Simulation summary

Compound	Symmetry	Functional	Remark	Formation energy per atom [eV atom⁻¹]
BeTa2	I4/mcm	revPBE	doubtful: it includes the strain energy of another functional's geometry	-0.18
GeSiW	I4mm, #107	LDA	doubtful: it includes the strain energy of another functional's geometry	-0.19